Simulation summary

Formula  Space group  Functional  Result  experiment
germanium diselenide (GeSe2)  Fdd2  r2SCAN+rVV10, without spin-orbit coupling, at 300 K  electron DOS mass 2.99 mₑ; hole density-of-states effective mass 6.71 mₑ  -
Y3AgSiSe7  R3  r2SCAN+rVV10, without spin-orbit coupling, at 300 K  electron DOS mass 2.14 mₑ; hole density-of-states effective mass 2.50 mₑ  -
Mg15ZnS16  Im-3m  r²SCAN  electron DOS mass 0.35 mₑ; hole density-of-states effective mass 5.78 mₑ; closest approach in energy of the next band to the lowest conduction band in the vicinity of the CBM 0.82 eV; electron effective mass in the lightest direction 0.35 mₑ; maximum directional electron effective mass 0.35 mₑ; energy separation between the CBM and the opposite-spin conduction band edge 0.00 eV  -
TlIn3(BO3)4  R-3c  r2SCAN+rVV10  electron DOS mass 0.51 mₑ; hole density-of-states effective mass 4.82 mₑ; closest approach in energy of the next band to the lowest conduction band in the vicinity of the CBM 1.42 eV; electron effective mass in the lightest direction 0.43 mₑ; maximum directional electron effective mass 0.79 mₑ; energy separation between the CBM and the opposite-spin conduction band edge 0.00 eV  -
CsAg2VO4  I-42m  r2SCAN+rVV10  electron DOS mass 1.48 mₑ; hole density-of-states effective mass 1.56 mₑ; closest approach in energy of the next band to the lowest conduction band in the vicinity of the CBM 1.00 eV; electron effective mass in the lightest direction 0.83 mₑ; maximum directional electron effective mass 1.06 mₑ; energy separation between the CBM and the opposite-spin conduction band edge 0.00 eV  -
boron nitride (BN)  R3m  r2SCAN+rVV10, without spin-orbit coupling, at 300 K  electron DOS mass 1.23 mₑ; hole density-of-states effective mass 1.52 mₑ  -
gallium orthoarsenate (GaAsO4)  Pnma  r2SCAN+rVV10  electron DOS mass 0.36 mₑ; hole density-of-states effective mass 4.34 mₑ; closest approach in energy of the next band to the lowest conduction band in the vicinity of the CBM 2.16 eV; electron effective mass in the lightest direction 0.33 mₑ; maximum directional electron effective mass 0.40 mₑ; energy separation between the CBM and the opposite-spin conduction band edge 0.00 eV  -
Mg2ZnO3  C2/m  r²SCAN  electron DOS mass 0.33 mₑ; hole density-of-states effective mass 3.21 mₑ; closest approach in energy of the next band to the lowest conduction band in the vicinity of the CBM 3.74 eV; electron effective mass in the lightest direction 0.33 mₑ; maximum directional electron effective mass 0.34 mₑ; energy separation between the CBM and the opposite-spin conduction band edge 0.00 eV  -
Al2Se3  Cc  r2SCAN, without spin-orbit coupling, at 300 K  electron DOS mass 0.25 mₑ; hole density-of-states effective mass 3.04 mₑ  -
Dy3CdO2(BH4)2Br4F  P3  r2SCAN+rVV10  electron DOS mass 0.82 mₑ; hole density-of-states effective mass 5.64 mₑ; closest approach in energy of the next band to the lowest conduction band in the vicinity of the CBM 0.72 eV; electron effective mass in the lightest direction 0.40 mₑ; energy separation to the next conduction band at the CBM 0.77 eV; hole effective mass in the lightest direction 1.79 mₑ  -
poly(carbon monofluoride) (CF)  P63mc  r2SCAN+rVV10  electron DOS mass 0.53 mₑ; hole density-of-states effective mass 3.33 mₑ; closest approach in energy of the next band to the lowest conduction band in the vicinity of the CBM 0.53 eV; electron effective mass in the lightest direction 0.47 mₑ; maximum directional electron effective mass 0.71 mₑ; energy separation between the CBM and the opposite-spin conduction band edge 0.00 eV  -
MgZnO2  Pmmn  r²SCAN  electron DOS mass 0.30 mₑ; hole density-of-states effective mass 5.50 mₑ; closest approach in energy of the next band to the lowest conduction band in the vicinity of the CBM 3.41 eV; electron effective mass in the lightest direction 0.30 mₑ; maximum directional electron effective mass 0.31 mₑ; energy separation between the CBM and the opposite-spin conduction band edge 0.00 eV  -
RbAg2VO4  I-42m  r2SCAN+rVV10  electron DOS mass 1.31 mₑ; hole density-of-states effective mass 1.33 mₑ; closest approach in energy of the next band to the lowest conduction band in the vicinity of the CBM 0.75 eV; electron effective mass in the lightest direction 0.89 mₑ; maximum directional electron effective mass 1.11 mₑ; energy separation between the CBM and the opposite-spin conduction band edge 0.00 eV  -
pyrite-type GeN2  Pa-3  r²SCAN  electron DOS mass 2.20 mₑ; hole density-of-states effective mass 2.22 mₑ; closest approach in energy of the next band to the lowest conduction band in the vicinity of the CBM 1.09 eV; electron effective mass in the lightest direction 0.55 mₑ; maximum directional electron effective mass 0.55 mₑ; energy separation between the CBM and the opposite-spin conduction band edge 0.00 eV  -
Li2MgGeS4  I-4  r²SCAN  electron DOS mass 1.83 mₑ; hole density-of-states effective mass 4.42 mₑ; closest approach in energy of the next band to the lowest conduction band in the vicinity of the CBM 0.92 eV; electron effective mass in the lightest direction 0.77 mₑ; maximum directional electron effective mass 4.94 mₑ; energy separation between the CBM and the opposite-spin conduction band edge 0.00 eV  -
LiZnBeAlS4  I-4  r²SCAN  electron DOS mass 0.43 mₑ; hole density-of-states effective mass 1.62 mₑ; closest approach in energy of the next band to the lowest conduction band in the vicinity of the CBM 0.33 eV; electron effective mass in the lightest direction 0.35 mₑ; maximum directional electron effective mass 0.66 mₑ; energy separation between the CBM and the opposite-spin conduction band edge 0.00 eV  -
silicon carbide (SiC)  Pnma  r²SCAN  electron DOS mass 0.65 mₑ; hole density-of-states effective mass 1.88 mₑ; closest approach in energy of the next band to the lowest conduction band in the vicinity of the CBM 0.00 eV; electron effective mass in the lightest direction 0.29 mₑ; maximum directional electron effective mass 0.50 mₑ; energy separation between the CBM and the opposite-spin conduction band edge 0.00 eV  SiC (phase not stated): electron mass = 0.6 m_e
ZnBe3Se4  Pmn21  r2SCAN+rVV10, without spin-orbit coupling, at 300 K  electron DOS mass 0.81 mₑ; hole density-of-states effective mass 0.92 mₑ  -
Zn2Be8Se7S3  P2  r2SCAN+rVV10, without spin-orbit coupling, at 300 K  electron DOS mass 0.38 mₑ; hole density-of-states effective mass 1.02 mₑ  -
Ga2S3  P63cm  r2SCAN+rVV10, without spin-orbit coupling, at 300 K  electron DOS mass 0.43 mₑ; hole density-of-states effective mass 4.38 mₑ  -
Ge5O(AsO4)6  R-3  r2SCAN+rVV10  electron DOS mass 0.48 mₑ; hole density-of-states effective mass 6.43 mₑ; closest approach in energy of the next band to the lowest conduction band in the vicinity of the CBM 1.62 eV; electron effective mass in the lightest direction 0.47 mₑ; maximum directional electron effective mass 0.52 mₑ; energy separation between the CBM and the opposite-spin conduction band edge 0.00 eV  -
Ag2HgGeS4  Pc  r2SCAN, without spin-orbit coupling, at 300 K  electron DOS mass 0.14 mₑ; hole density-of-states effective mass 1.39 mₑ  -
K2Ba3Hf2O5ClF5  P4/nmm  r2SCAN+rVV10  electron DOS mass 0.92 mₑ; hole density-of-states effective mass 2.10 mₑ; closest approach in energy of the next band to the lowest conduction band in the vicinity of the CBM 0.00 eV; electron effective mass in the lightest direction 0.37 mₑ; energy separation between the CBM and the opposite-spin conduction band edge 0.00 eV; energy separation to the next conduction band at the CBM 0.00 eV  -
Mg35Mn4GeO40  C2/m  r2SCAN+U, without spin-orbit coupling, at 300 K  electron DOS mass 9.00 mₑ; hole density-of-states effective mass 14.95 mₑ  -